Simulation summary

Crystal  Space group  Theory  Result
AuZn2Ge2  Ccc2  PBEsol+D3(BJ)  density of states within about 0.2 eV of the Fermi level 0.354 states/eV per atom
ZrSiCSn  Pmm2  LAK  density of states within about 0.2 eV of the Fermi level 0.613 states/eV per atom; mean Fermi velocity 4.035 10⁵ m/s